Calculated properties

Q: What does r2SCAN+rVV10 give for the (101) face of GeSc2Se (I41/amd, no. 141)?
A: The work function is 3.74 eV.

Task: estimate the r2SCAN+U result for ordered Ba0.5Sr0.5Fe2O4 (P-31m, no. 162).
Answer: shear modulus 35 GPa and Young's modulus 93 GPa

Q: What does r2SCAN+rVV10 give for AgRhTe4 (P2/m)?
A: The shear modulus is 27 GPa and the Young's modulus is 66 GPa.

Q: What does DFT-HSE06 give for Cd2O3Zn (Imm2, no. 44) (remark: or more)?
A: The least vertical distance from the electrons' band to the next, near its edge, in HSE06 is 3 eV and the least vertical distance from the electrons' band to the next, near its edge, in HSE06, up to 5 eV is 5.00 eV.

Q: What does DFT-r2SCAN give for CoGe53 (F-43m, no. 216)?
A: The density is 5.29 g/cm³, the energy above competing phases is 32 meV/atom, the cohesive energy is 3.87 eV/atom and the states at Fermi level is 0.04 per eV per atom.

Q: What does DFT-r2SCAN give for A15 chromium?
A: The magnetic moment is 0.00 μB/atom.

Task: estimate the DFT-r2SCAN result for Ga16HfLa7O36 (P1, no. 1).
Answer: volume 12.9 Å³/atom

Task: estimate the DFT-r2SCAN result for the (320) face of ordered In0.5Al0.5N (Pna21, no. 33).
Answer: surface energy 1.93 J/m2